Co dopant on the Ge lattice site at the Shockley partial with 30° between its line and Burgers vector in Ge (germanium) (space group Fd-3m) (Burgers vector 1/6⟨112⟩, line along ⟨110⟩, glide plane (111), core structure: glide set, with its core atoms paired along the line, one defect per 16.1 Å of line) was studied in r²SCAN, where its shortest bond length of Co at the dislocation core in the -1 charge state equals 2.36 angstrom, its q_Löwdin(Co) at the dislocation core, defect charge q = -1 equals 0.71 e, its Hirshfeld μ(Co), core site, charge state -1 equals 1.73 μ_B, its core-centre distance of the minimum-energy site, charge -1 equals 2.1 angstrom and its excess Voronoi volume, in the undecorated dislocation core, of the lowest-energy site for defect charge -1 equals 8.5 %.

an extra Co atom in amorphous CaMgSi2O6 (charge +3, mean over cells' lowest sites) was studied in r²SCAN (remark: this method missed its lab check; a learned potential made the glass), where its dNN of Co equals 1.83 angstrom.

Co on Rh's site at the 1/2⟨110⟩ edge dislocation in Rh (space group Fm-3m) (Burgers vector 1/2⟨110⟩, line along ⟨112⟩, glide plane (111), one defect per 9.3 Å of line) was studied in GGA-PBEsol, where its shortest interatomic distance to Co at the core equals 2.48 angstrom, its Löwdin Q(Co), core site equals 0.43 e, its Hirshfeld magnetic moment of Co at the dislocation core equals 1.41 μ_B, its distance from the dislocation core center to the most stable site equals 4.1 angstrom and its percentage excess in Voronoi volume at its preferred site in the pristine core equals -2.3 %.

Within GGA-PBEsol, substitutional Co on the Cu site at the 1/2⟨110⟩ 60° dislocation in Cu (copper) (space group Fm-3m) (Burgers vector 1/2⟨110⟩, line along ⟨110⟩, glide plane (111), one defect per 7.6 Å of line) is found to have a nearest-neighbor distance of Co in the bulk of 2.5 angstrom, a net charge on the cobalt atom from Löwdin population analysis, in the bulk of -0.03 e and a Hirshfeld μ(Co), bulk site of 1.04 μ_B.